DFT results

When Mg_i in pyrochlore scandium pyrosilicate is calculated with the study of a defect in DD-RSH-CAM (with r2SCAN's lattice and size correction), the defect's donor level by DD-RSH-CAM, below the conduction-band bottom is 1.19 eV and the defect's deepest level by DD-RSH-CAM, from the nearer band edge is 1.47 eV.

When Pd2S in Pnma is calculated with r2SCAN, the formation energy is -0.1 eV/atom.

We ran r2SCAN on the (100) face of Fe13Ge2 in P-1, No. 2 and found that its surface energy is 2.1 J/m2.

When strontium tellurate (SrTeO4) in P2_1/c, No. 14 is calculated with r2SCAN+rVV10, the density is 5.14 g/cm³ and the cohesive energy is 4.66 eV/atom.

When ordered Mg0.5Hg0.5Se in I-42d, No. 122 is calculated with r2SCAN, the magnetic moment is 0.0 μB/atom.

When MgZn2Se3 in Cc, No. 9 is calculated with G0W0 from r2SCAN (with r2SCAN's spin-orbit coupling added), the computed least direct gap by G0W0 with spin-orbit coupling is 3.15 eV and the computed excess of the least direct gap over the band gap by G0W0 with spin-orbit coupling is 0.00 eV.

We ran HSE06 on NaSr4B3N6 in Im-3m, No. 229 and found that its computed least direct gap is 4.00 eV.

We ran HSE06 on Sr6ScCr(BO3)6 in R-3, No. 148 (remark: the magnetic order is undecided) and found that its largest atomic moment is 2.45 μB, its magnetisation is 0.09 T and its lead of parallel spins over the best other order is 0.0 meV per magnetic atom.

When Y3Pd3InAl2 in Amm2, No. 38 is calculated with r2SCAN+rVV10, the magnetic moment is 0.0 μB/atom.

We ran a hydrogen-like model (on r2SCAN+rVV10's band mass) on interstitial Ag in PbSnTe2 in P4/mmm (remark: a hydrogen-like estimate) and found that its defect's donor level, below the conduction-band bottom is 0.00 eV and its defect's deepest level, from the nearer band edge is 0.00 eV.

When Ti15RuS32 in R-3m is calculated with r2SCAN, the shear modulus is 30 GPa and the Young's modulus is 76 GPa.

We ran r2SCAN on AgZnInTe3 in Cm and found that its volume is 32 Å³/atom.

We ran r2SCAN+U on alpha-MnMoO4 in C2/m and found that its overpotential of oxygen evolution is 0.87 V, its free energy of the step from OH to O is 2.10 eV, its free energy of adsorbed OH is 1.38 eV and its distance from 1.6 eV of the free energy of the step from OH to O is 0.50 eV.

We ran r2SCANh on ordered Ba0.5Sr0.5TiO3 in I4mm, No. 107 and found that its formation energy is -3.4 eV/atom.

We ran RPBE on the (112) face of PaCu2Ga2 in P4/nmm, No. 129 and found that its adsorption energy of H by RPBE is -0.558 eV, its adsorption energy of CO by RPBE is -1.06 eV and its adsorption energy of H less that of CO by RPBE is 0.50 eV.

We ran r2SCAN+rVV10 on the (001) surface of α-MoSi2 in I4/mmm and found that its work function is 4.6 eV. When MoSi2 (I4/mmm) is measured, the work function is 4.73 eV.